DFT results

When In2Se3 (diindium triselenide) (space group P2_1) is calculated with HSE06, the computed band gap is 1.16 eV. Experimentally, In2Se3 (phase not stated) has a band gap of 1.3 eV (indirect, bulk).
We ran HSE06 on GeN2Sr (space group P2_1/c) and found that its computed band gap is 3.94 eV.
We ran HSE06 on Al10Li5N20Nb3V2 (space group P2_1) and found that its computed band gap is 2.88 eV.
When LiInTe2 (space group Pna21) is calculated with r2SCAN+rVV10, the computed band gap is 1.98 eV. Experiment gives LiInTe2 (chalcopyrite, I-42d) a band gap of 1.46 eV.
When GaZr2NbO8 (space group I-42m) is calculated with DD-r2SCANH with spin-orbit coupling, the computed band gap is 4.88 eV.
When Se2Te (space group P-3m1) is calculated with vdW-DF-cx (remark: without spin-orbit coupling), the computed band gap is 0.00 eV.
When LaInSb2 (space group P21/m) is calculated with r2SCAN+rVV10, the computed band gap is 0.00 eV.
When Zn2Ti3O8 (space group R32) is calculated with r2SCANh, the computed band gap is 3.44 eV.